{"formula": "Mg1 O3 Zn2", "sg": "P2_1", "case": "Br_O (next to 4 Zn), substituted fraction x = 1/12", "xc": "GGA-PBE", "lattice constant a [Å]": 3.352, "cell length b [Å]": 5.414, "c-axis lattice parameter [Å]": 8.914, "⟨d_NN⟩ (dopant site, 4-fold coordination) [Å]": 2.490, "volumetric strain based on volume per atom [%]": 7.449}
{"formula": "Br2 Ni1", "case": "S_Br in a sheet, substituted fraction x = 1/24", "xc": "GGA-PBEsol", "electron work function [eV]": 5.38}